DFT results

rev-vdW-DF2 + harmonic transition-state theory run on Cl diffusion into the Al-terminated γ-TiAl(110) surface, indices of the four-atom cell, 1.5 Cl atoms/nm², from its most stable site on the surface to that up to 2.15 Å deep (remark: not checked against measurements; the saddle leads to a state with a displaced host atom) finished: log₁₀(k/s⁻¹) at 200 °C = -29.9, log₁₀(k/s⁻¹) at 300 °C = -22.7, log₁₀(k/s⁻¹) at 400 °C = -17.5
rev-vdW-DF2 run on N penetration TS at Ti5Si3(0001) (Si/Ti-terminated), N overlayer of 10.4 nm⁻² (5/cell), least-bound adatom between its lowest-energy sites at depth ≤ 2.15 Å and at 2.15–4.3 Å, the rest remaining on the surface finished: z(N) − z(top atoms of clean surface) = -2.68 Å, distance between N and the closest Ti atom = 1.88 Å, distance between N and the closest Si atom = 2.24 Å, distance between N and its nearest N neighbour in the adsorbed layer = 3.03 Å, net charge on nitrogen (Bader partitioning) = -1.60 e
DFT-HSE06 run on quartz (silica) in P3_221, nearest-neighbor C_O–Mg_Si pair, minimum-energy configuration at every charge state (remark: the supercell may bias an open shell's anisotropy; depends on the cell's size; not checked against measurements) finished: ΔE^f (q = -1, EF = Ev, hydrostatic, ΔV/V0 = -1.5%) = 2 meV, ΔE^f (q = -1, EF = Ev, hydrostatic, ΔV/V0 = +1.5%) = 8 meV, ΔE_form (-2% biaxial strain, (001) plane, q = -1, EF at VBM) = -127 meV, ΔE_form (+2% biaxial strain, (001) plane, q = -1, EF at VBM) = 210 meV, formation enthalpy change of the defect in charge state -1 with uniaxial loading along [100] to -1% strain, preferred orientation, Fermi energy at the valence-band edge = -123 meV, formation enthalpy change of the defect in charge state -1 with uniaxial loading along [100] to +1% strain, preferred orientation, Fermi energy at the valence-band edge = -83 meV
DFT-HSE06 run on interstitial In near the a-HfO2/a-InGaZn4O7 interface, 6.8 Å into the amorphous InGaZn4O7 from interface 1, bonded to 5 O at charge +3, Fermi level at the VBM of amorphous InGaZn4O7, against tetragonal In (remark: one site in one model; includes a wider rearrangement of the stack; the defect moves or rebonds away from this site; not converged with the cell's size; a hybrid's energy for a metal is a doubtful reference; not checked against measurements) finished: defect formation energy in charge state +3 = -7.02 eV
HSE06 on r²SCAN+rVV10 geometries run on P21/c monoclinic ZrO2 with cation-site Al (6.25%) and anion-site Cl (3.12%), 0 GPa, Zr30Al2O62Cl2 quasirandom supercell, single configuration (remark: not checked against measurements) finished: calculated band gap (counting any defect levels) = 5.36 eV
ωB97M-V/SMD//B3LYP-D4 run on HF attack on an In(OH)2(H2O)-PH2 cluster representing InP with In–P bond rupture in aqueous medium, 2 additional explicit waters, etchant concentration 1 mol/L, via initial coordination of the entering group to the metal (remark: this method missed its lab check; includes the metal's uptake of water; the metal may hold too few waters) finished: G_rel of the reactant complex (RC) at 25 °C, with the infinitely separated reactants set to zero = -14.0 kJ/mol, free energy of activation for step 1 (hydrogen transfer) relative to the separate reactants at 25 °C = 64.8 kJ/mol, relative Gibbs free energy of INT1 vs. separated reactants (bond intact, no new non-water group on the metal, 25 °C) = 20.0 kJ/mol, Gibbs energy of the second transition state relative to the separated reactants, In–F forms and In–O breaks, 25 °C = 42.3 kJ/mol, free energy of intermediate 2, with the bond unbroken and a new non-aqua ligand on the metal centre, relative to the isolated reactants at 25 °C = 5.2 kJ/mol, Gibbs energy ΔG of the In–P bond-breaking transition state TS3 at 25 °C referenced to infinitely separated reactants = 8.9 kJ/mol
DFT-HSE06 run on tetragonal (P42/nmc) ZrO2 with La on 3.12% of the cation sites and V on 3.12% of the cation sites, stress-free, one quasi-random Zr30LaVO64 cell (remark: the same calculation in r2SCAN+rVV10 missed its lab check) finished: mean static relative permittivity at constant strain = 44.9, smallest eigenvalue of the static εr tensor at zero strain change = 20.9, intermediate principal static dielectric constant (strain-clamped) = 55.9, highest principal component of the static clamped-strain permittivity = 58.0
DFT-r2SCAN run on an O vacancy near the interface of amorphous Al2O3 on ZnO(11-20), 5.5 Å into the ZnO from interface 1, total charge +2, reaction: H in the O vacancy + H on a nearby anion → the vacancy + H2 (remark: one path at one site in one model; the reactants have a lower arrangement; only H's modes are counted; not checked against measurements) finished: zero-point energy contribution to the forward reaction barrier for hydrogen (¹H) = -0.135 eV, zero-point energy of the transition state minus that of the reactant state, with deuterium = -0.095 eV, ZPVE correction to the reverse reaction barrier with H = -0.013 eV, ΔZPE of the reverse barrier with deuterium = -0.010 eV, ZPE correction to ΔE_rxn with ordinary hydrogen (protium) = -0.122 eV, zero-point vibrational energy (ZPVE) correction to the energy of reaction, deuterium case = -0.086 eV
HSE06 ΔSCF on HSE06+D3(BJ) geometries run on single-layer WSe2 with an amorphous HfO2 overlayer, O atom (bonded to 4 Hf at 2.12 to 2.26 Å; 2.4 Å from the defect's centre; 6.5 Å into the amorphous HfO2 from the interface) at an O vacancy (charge 0; 4.2 Å into the amorphous HfO2 from the interface) in a stack (remark: atoms' shifts narrowly missed their lab check; one small model of the interface) finished: O 1s binding energy shift relative to the average inside the defect-free amorphous HfO2 = 0.22 eV
LAK on r²SCAN geometries run on amorphous In-Ga-Zn oxide (In:Ga:Zn = 3:2:1), O atom (bonded to 2 In and 1 Ga; 3.16 Å from the defect) at an O vacancy (charge 0; the missing O was bonded to 1 In and 2 Ga; nearest metals In at 1.7 Å, Ga at 1.8 Å, Ga at 2.6 Å, Ga at 3.1 Å and In at 3.8 Å) (remark: such values missed their lab check; a learned potential made the glass) finished: C_Q (e²qQ/h) of ¹⁷O = 3.70 MHz
ωB97M-V//ωB97X-D3(BJ) run on post-reaction complex for the gas-phase ligand metathesis SiF2(CH2CH3)2 + Zn(C2H5)2 → SiF(CH2CH3)3 + Zn(C2H5)F, spin singlet (remark: not checked against measurements) finished: ΔH_298 with respect to the isolated reactants = 0.5 kJ/mol
TASK on r²SCAN geometries run on AlAs (F-43m) with Cd on 3.12% of the Al sites (6.8×10²⁰ cm⁻³), periodic array of neutral dopants, at the undoped r2SCAN lattice, no spin-orbit coupling (remark: not checked against measurements) finished: shift of the valence band maximum on doping, referenced to the host atomic cores = 0.157 eV, valence-band-edge spectral weight after doping = 81 %, Cd contribution to the valence band maximum = 5.6 %, dopant-induced CB edge shift (host-core reference) = 0.059 eV, unfolded spectral weight of the conduction band minimum = 98 %, Cd-projected weight of the conduction-band edge = 1.4 %
ωB97X-D3(BJ) run on reactant adduct in the vapor-phase ligand-exchange step WHF5 + BH3 → WH2F4 + BH2F, spin singlet finished: d(B–F) for the bond formed by the reaction = 2.82 Å, Mayer bond order for the boron–fluorine bond established in the course of the reaction = 0.00
RPBE on r²SCAN geometries run on an extra W atom in amorphous W36Si14N50, relaxed from the largest voids, mean over sites (remark: the same calculation in r2SCAN missed its lab check; a learned potential made the glass; an estimate, as the glass settled further at some sites; other atoms move most in some hops; single hops understate the barrier to diffusion) finished: saddle-point solution energy of the lowest-barrier hop vs. bulk W = 2.52 eV
HISS run on m-zirconium dioxide, Sb_Zr center, N↑ − N↓ equivalent to 1 μB at q = 0 and 0 μB at q = -1 (remark: one charge is never the lowest (negative U); the host also self-traps holes; such values missed their lab check) finished: vertical transition energy for radiative hole capture, initial charge state -1 = 2.10 eV, vertical optical ionization energy, hole to the valence band, initial charge state 0 = 4.71 eV
LAK ΔSCF on r²SCAN geometries run on amorphous Ga2O3, Ga atom (neighbours O at 1.84, 1.86 and 1.87 Å; H at 1.52 Å; nearest metal Ga at 3.18 Å; 1.52 Å from the defect) at an O vacancy holding two H (charge 0; as two H on metals; the missing O was bonded to 3 Ga; nearest metals Ga at 1.9 Å, Ga at 2.2 Å, Ga at 2.6 Å, Ga at 2.7 Å and Ga at 2.9 Å) (remark: not checked against measurements; a learned potential made the glass) finished: core-electron binding energy shift ΔCEBE of Ga 2p from the Ga mean in the defect-free film = -0.64 eV
HISS run on IGZO (InGaZnO4) in P2/m, nearest-neighbor Mg_Zn–V_In pair, with an ordered cation distribution, In sublattice site surrounded by 6 O at 2.19 Å on average, net spin moment 1 μB when the charge is 0 and 2 μB when it is -1, in a metastable geometry when it is 0 (remark: the same atoms are lower as another defect; may be a broken-symmetry spin state; the pair isn't bound at some charges; this method missed its lab check) finished: acceptor ionization energy (0/-) = 0.59 eV, acceptor level (0/-) below Ec = 3.45 eV
LAK on r²SCAN geometries run on amorphous phase of In-Ga-Zn-O with 1:3:2 cation stoichiometry, Zn atom (bonded to 4 O; to 5 O without the defect; 4.00 Å from the defect) at an O vacancy holding two H (charge 0; as two H on metals; the missing O was bonded to 1 Ga and 3 Zn; nearest metals Zn at 1.7 Å, Zn at 2.0 Å, Ga at 2.3 Å, Zn at 2.9 Å and Ga at 3.2 Å) (remark: such values missed their lab check; a learned potential made the glass) finished: ⁶⁷Zn quadrupole coupling C_Q (eQV_zz/h) = 25.8 MHz
DD-r²SCAN + one-dimensional multiphonon theory with HSE06 coupling run on bixbyite indium(III) oxide in Ia-3, Hg_In center, 6-fold O-coordinated In site, mean distance 2.19 Å, total magnetic moment 1 μB for q = 0 and 0 μB for q = -1 (remark: the host also self-traps holes; from an extrapolated curve; other routes probably dominate; such values missed their lab check badly, and real capture can be far faster) finished: hole trapping cross-section at 300 K, direct multiphonon mechanism, trap charge -1 before capture = 9.1e-19 cm²
HSE06 at r²SCAN's lattice run on hafnia (HfO2) in Pca2_1, nearest-neighbor C_O–Mg_Hf pair, defect charge -1, O site with CN = 3, C1 point symmetry finished: C-O bond distance at the defect site = 1.416 Å
r²SCAN on r²SCAN+rVV10 geometries run on Ru(0001), with a quarter layer of O in hcp hollows (2×2), surface O atom (bonded to 3 Ru, and to Hf of the adsorbate; 0.1 Å above the adsorbate-free surface's top heavy atom) beside intact adsorbed Hf(NEt2)4, coverage 0.57 per nm² finished: ground-state q_Bader(O) = -1.05 e, Q_Bader of O (final state, incl. core-hole charge) = -0.75 e
DFT-r2SCAN run on PtAl2 in Fm-3m, fluorite-type structure, in biaxial tension in (111), equal strains in the plane, free along its normal finished: E_strain at 0.8% biaxial strain = 1.4 meV/atom, E_strain at 2% biaxial strain = 8.6 meV/atom, E_strain at 4% biaxial strain = 34.4 meV/atom, E_strain at 6% biaxial strain = 76.8 meV/atom
DFT-PBEsol run on bare (10-10) facet of GaN, band of the antisymmetric C-H stretch of CH3 bonded to N (the highest in wavenumber of 3 such; 2 modes per cell) at the reacting site after the step Hf(NMe2)4 → Hf(NMe2)3* + NMe2*, cell area 1.0 nm² (remark: the product may have lower forms) finished: bond length averaged over the stretching bonds = 1.101 Å
r²SCAN + T-matrix and Boltzmann transport run on 4H-silicon carbide in P6_3mc, Y_Si center, 4H, Si(k) site, neutral charge state, 1 unpaired electron, defect concentration 1 × 10²⁰ cm⁻³ (remark: this method missed its lab check; leaves out scattering by the defect's spin or reorientation; rough, as its electronic state depends on the k-points) finished: mean phonon-defect scattering rate at 2 THz (mass perturbation only) = 0.40 ns⁻¹, mean phonon-defect scattering rate at 3 THz (mass perturbation only) = 2.6 ns⁻¹, mean phonon-defect scattering rate at 4 THz (mass perturbation only) = 13 ns⁻¹, mean phonon-defect scattering rate at 6 THz (mass perturbation only) = 270 ns⁻¹, mean phonon-defect scattering rate at 8 THz (mass perturbation only) = 99 ns⁻¹, mean phonon-defect scattering rate at 12 THz (mass perturbation only) = 58 ns⁻¹